DFT results

CV₂ [P3̄m1]
functional: rMS-RPBEl
density of states within about 0.2 eV of the Fermi energy: 0.432 states/eV per atom
mean Fermi velocity ⟨vF⟩: 2.319 10⁵ m/s

ScZnIn₂ [P4/mmm]
functional: MACE-MPA-0 (machine-learned potential)
remark: without LO-TO splitting
highest optical phonon frequency at Γ: 213 cm-1

Rh₂CuNiAl₂ [Cmcm]
functional: HSE
remark: doubtful: it includes the strain energy of another functional's geometry
energy relative to the Fmm2 ordering: -9.045 meV/atom

Ag₃CuSe₂ [R32], (112̄0) plane strained biaxially by -1.5%, remaining dimensions unchanged
functional: GGA-PBEsol
density of states within about 0.2 eV of the Fermi energy: 0.049 states/eV per atom
energy relative to the unstrained structure: 5.416 meV/atom
⟨σ∥⟩ (tension positive): -2.872 GPa

NbRuCoIr [F-43m]
functional: r²SCAN
formation enthalpy: 0.02 eV atom⁻¹

Mg6Zn3HgS2Te8 [Cm], +2% biaxial strain in the (100) plane, other dimensions held
functional: HSE
computed band gap: 1.69 eV

Al₇N₂P₂As₃ [Cm]
functional: SevenNet-0 (machine-learned potential)
bulk modulus B0: 92 GPa

dimolybdenum nitride [P4₂/mnm]
functional: N12-SX
density of states within about 0.2 eV of the Fermi energy: 0.445 states/eV per atom

Pb₄GeSe₃Te₂ [R3̄m]
functional: PBE0
volume: 29.8 Å³/atom

NaAgC₂ [P4₂/mmc]
functional: GGA-PBEsol
directionally averaged hole effective mass (harmonic mean): 1.343 mₑ

Pb2MgZnSe4 [Pmmm], on the lattice of Pb2CdZnSe4
functional: r²SCAN
density of states within about 0.2 eV of the Fermi energy: 0.130 states/eV per atom

indium bismuthide [P4/nmm], (100) in-plane biaxial strain of +3%
functional: GGA-PBEsol
c lattice constant: 5.057 Å
theoretical density: 8.928 g/cm3
average nearest-neighbor distance: 3.106 Å
shortest center-to-vertex distance in the In coordination polyhedron: 3.106 Å
longest In–X distance (X = first-shell neighbor): 4.055 Å
(100) out-of-plane strain: -3.090 %
experimental value: unstrained InBi (P4/nmm): a = 5.015, c = 4.781 Å

NbZrVS₆ [P3m1]
functional: LDA
remark: doubtful: it includes the strain energy of another functional's geometry
formation enthalpy: -1.24 eV atom⁻¹

Ag₂CdSiSe₂Te₂ [Pm]
functional: r²SCAN
computed band gap: 0.54 eV

Nb₂MoAl₁₂ [Cm], uniaxial [010] strain of +1%
functional: r²SCAN
volume: 16.6 Å³/atom

ZnAg₃ [Pm3̄m]
functional: MACE-MPA-0 (machine-learned potential)
Voigt–Reuss–Hill shear modulus: 25.64 GPa
VRH Young's modulus: 69.43 GPa
c11: 95.58 GPa
c12: 71.09 GPa
c44: 41.85 GPa
VRH Poisson's ratio: 0.354

KLiZn₃O₄ [Cm], (001) in-plane biaxial strain of +1.5%
functional: SG4
computed minimum direct band gap: 1.588 eV

YbNi2As2 [I4/mmm], +1% biaxial strain in the (100) plane
functional: r²SCAN
remark: doubtful
c lattice constant: 10.00 Å

Mo₂RhCo₅ [Amm2]
functional: GGA-PBEsol
density of states within about 0.2 eV of the Fermi energy: 0.787 states/eV per atom
spin polarization near EF: -0.41 %
highest spin magnetic moment among all atomic sites: 0.483 μB

Y₃GaAl₃P₇ [R3m]
functional: evGW0@r2SCAN
computed minimum direct band gap: 2.058 eV

C₃Br₃N₃ [C2/c]
functional: LDA
directionally averaged hole effective mass (harmonic mean): 1.740 mₑ

Hf4NbWN6 [Amm2]
functional: LAK
remark: doubtful: it includes the strain energy of another functional's geometry
formation enthalpy: -1.40 eV atom⁻¹

HfNi2Ru4Zn [Amm2], -0.75% biaxial strain in the (001) plane
functional: HSE
volume: 13.5 Å³/atom

In₂AlGaSe₆ [P1], +2.25% uniaxial deformation along [001], cell otherwise fixed
functional: r²SCAN
average electron effective mass: 0.19 mₑ

HgCd₃Se₂Te₂ [R3m], (101̄0) in-plane biaxial strain of -3%
functional: HSE
volume: 31.2 Å³/atom

Ca₂Ir₄LiSi₃ [P4̄m2]
functional: N12-SX
density of states within about 0.2 eV of the Fermi energy: 0.234 states/eV per atom

silicon carbide [P3m1], uniaxial [11̄00] strain of -2%
functional: r²SCAN
onset of the high-absorption region (α ≥ 10/μm): 5.075 eV
reflectance at 589 nm: 20.27 %
refractive index at a wavelength of 589 nm: 2.638
absorption index k at 589 nm: 0.000
refractive index at a wavelength of 193 nm: 3.857
absorption index k at 193 nm: 1.132
experimental value: unstrained SiC (hexagonal, P63mc): refractive index 2.63 (300 K)

Pd₇Al [I4/mmm], (001) in-plane biaxial strain of -1.6%
functional: r²SCAN
volume: 14.6 Å³/atom

Ti₂CrCoPt₂Al₂ [Pmmm], uniaxial [100] strain of +0.75%
functional: GGA-PBEsol
magnetization M: 0.07 μB per atom

TiAl₂ [Cmmm]
functional: GGA-PBEsol
density of states within about 0.2 eV of the Fermi energy: 0.444 states/eV per atom

Lu₂AuCu [Pmc2₁]
functional: TM
density of states within about 0.2 eV of the Fermi energy: 0.731 states/eV per atom

CoCuIn [I4mm]
functional: HSE
frequency of the lowest Γ-point optical mode (negative values denote imaginary frequencies): 154.4 cm-1